Q: What does DD-RSH-CAM with spin-orbit coupling give for In4Sb2Se9 (P2_1/m)?
A: The offset of the lowest direct gap above the band gap calculated with DD-RSH-CAM is 0.12 eV.